When the reaction Al(C2H5)2(acac)* → Al(C2H5)(acac)* + C2H5* on Al/Rh-terminated RhAl(110) (acac: acetylacetonate) is calculated with harmonic transition-state theory on RPBE//rev-vdW-DF2 (remark: DFT didn't follow the whole path), the log10 of the reverse rate constant in s⁻¹ at 300 °C, per site at unit coverages is 2.4 and the log10 of the reactive uptake coefficient per gas-surface collision at T = 300 °C is -21.4.
We ran PBEsol on Ti/graphene (single adatom) (unreacted with the surface) (remark: the same calculation in r2SCAN+rVV10 missed its lab check) and found that its binding energy relative to the free atom (positive = bound) is 2.10 eV.
When Li and Hf co-doped wurtzite GaN (8.33% and 16.7% of cation sites, respectively) (zero external stress, random alloy modelled by one Ga$_{36}$Hf$_{8}$Li$_{4}$N$_{48}$ SQS, no domain walls) is calculated with LDA (remark: not checked against measurements), the piezoelectric tensor component e$_{33}$ is 1.69 C m⁻², the piezoelectric tensor component e$_{31}$ is -0.45 C m⁻², the piezoelectric tensor component e$_{15}$ is -0.31 C m⁻² and the thin-film piezoelectric stress constant e31,f (clamped) is -1.18 C m⁻².
When SiPh(OMe)3 adsorbed on bare Co(0001) (adsorbed as the whole molecule, 0.68 per square nanometre) is calculated with r2SCAN+rVV10, the adsorbate net charge from Bader analysis is -0.71 e, the ΔΦ is -1.58 eV and the absolute net spin population of the adsorbate from Hirshfeld analysis is 0.39 Bohr magnetons.
When MoO2Cl2 adsorbed on a full inhibitor layer of 3-hexyne (bound by hexyne + H* → C6H11*; 2.7 per nm²), less one molecule per cell, on a-TiO$_{2}$ with an OH site density of 4.1 sites/nm² (1.46 nm² supercell) is calculated with r2SCAN+rVV10 (remark: one patch of a glass that a learned potential made), the nearest-neighbour distance from the molecule's Mo to surface O is 2.18 Å, the nearest-neighbour distance from the molecule's O to surface Ti is 2.07 Å, the vertical position of the precursor's Mo atom relative to the topmost non-hydrogen atom of the unperturbed layer, positive above is -1.6 Å and the Bader charge of the adsorbate is -0.10 e.
When V_O near the interface of orthorhombic Hf$_{0.5}$Zr$_{0.5}$O$_{2}$ with its (100) face on amorphous SiO$_{2}$ (2.1 Å into the amorphous SiO2 from interface 2, at a site bonded to 2 Si, Fermi level at the VBM of orthorhombic Hf0.5Zr0.5O2, against O2 molecules) is calculated with HISS (remark: one site in one model; not checked against measurements), the E$_{form}$(q = +1) is 4.50 eV and the E$_{form}$(q = 0) is 5.64 eV.
When an O atom (bonded to 2 In and 3 Zn at 1.97 to 2.37 Å) in amorphous ternary oxide containing indium and zinc in a mole ratio of 1 to 1 (quenched structure 4, no defects) is calculated with HSE06 on r2SCAN geometries (remark: such values missed their lab check; a learned potential made the glass), the NQCC C_Q for ¹⁷O is -1.71 MHz.
When the aqueous cleavage of the Zn-O bond of Zn(OH)(H2O)2-OIn(OH)2(H2O) (a cluster model of an oxide of In, Ga, Zn or Sn, such as IGZO or ITO) by oxalic acid (3 extra explicit H2O, [etchant] = 1 M, incoming ligand coordinates to the metal first) is calculated with ωB97M-V/SMD//B3LYP-D4 (remark: this method missed its lab check; the vibrations don't confirm a saddle; includes the metal's uptake of water; the metal may hold too few waters; forms with a further bridge, which can be much lower, were left out), the Gibbs energy at 25 °C of the second transition state, where the zinc–oxygen bond forms, referenced to infinitely separated reactants is -68.2 kJ/mol.
When zinc oxide (P6$_{3}$mc, No. 186) (hexagonal wurtzite, shear plane (10-11), shear direction [-12-10], cell otherwise free to deform) is calculated with r2SCAN, the normal strain ε$_{n}$ across the shear plane at γ = 31.5% is 1.2 %.
When H_i defect in amorphous In-Ga-Zn oxide, cation ratio In:Ga:Zn = 2:1:3 (mean of the samples) is calculated with r2SCAN (remark: a learned potential made the glass; not checked against measurements; the RPA puts such levels lower in energy; some of its traps are shallow in r2SCAN, and may ionise in a larger cell), the E$_{C}$ − ε(+1/-1) with each charge state at its lowest-energy site is -0.89 eV.
When the etch step (*O)3Si(CH3) + H2O(g) → (*O)3Si(OH) + CH4(g) (H2O replacing CH3) on a-SiO$_{2}$ (4.1 Si-CH$_{3}$/nm²) (Si center with bond distances of 1.61, 1.64 and 1.66 Å to O and 1.84 Å to C before reaction, 1.84 Å bond cleaved, 1.45 nm² simulation cell) is calculated with HSE06-D3(BJ)//r2SCAN+rVV10 (remark: may include the release of crowding strain; one patch of a glass that a learned potential made; one site of one small amorphous model), the calculated electronic gap of the thin product slab (surface states included, no gas-phase products present) is 6.79 eV, the highest occupied energy level of the slab relative to vacuum after the reaction step and removal of any gaseous product is -7.79 eV and the vacuum-referenced energy of the slab's lowest unoccupied state after reaction and desorption of any volatile product is -1.00 eV.
We ran r2SCAN+rVV10 on a single Re adatom on freestanding graphene with a divacancy passivated by 4 H atoms, one per edge atom (remark: this method missed its lab check; a second code binds it more weakly; the highest hop lies on one face, not in the crossing) and found that its saddle-point energy for passing through, measured from the free-atom limit is -0.54 eV.
When the gas-phase reaction In(NEt2)3 → InH(NEt2)2 + EtN=CHMe is calculated with ωB97M(2)//PBE0-D3(BJ) (remark: not checked against measurements), the reaction enthalpy ΔH$_{r}$ at T = 298 K is 76.1 kJ/mol.
When the fragmentation of gaseous GaO(OH) into GaO and OH⁻ upon electron capture is calculated with r2SCAN-D4//ωB97X-D3(BJ) (remark: not checked against measurements), the thermodynamic threshold energy at 0 K is 2.03 eV.
We ran r2SCAN on H on O's site in α-Al2O3 (R-3c) (charge -1, H relaxed off the site, like an interstitial beside a vacancy) and found that its H displacement from the ideal lattice site is 1.77 Å.
When gaseous NC4H8 (name: the neutral radical of the pyrrolidino ligand) is calculated with ωB97M-V//ωB97X-D3(BJ) (remark: not checked against measurements), the vertical IE is 8.87 eV, the adiabatic IP (cation undergoes rearrangement) is 5.19 eV, the vertical electron affinity (VEA) is 0.06 eV and the vertical detachment energy of the anion is 0.74 eV.